Task: estimate the rev-vdW-DF2 result for the transition state for P diffusion into Ni/Si-terminated NiSi(111) (axes b < a < c, 1.3 P atoms/nm², between its most stable site on the surface and that up to 2.15 Å deep) (remark: the saddle leads to a state with a displaced host atom).
Answer: vibrational frequency of P in the fixed host (lower of two modes across the path) 306 cm⁻¹ and vibrational frequency of P in the fixed host (higher of two modes across the path) 351 cm⁻¹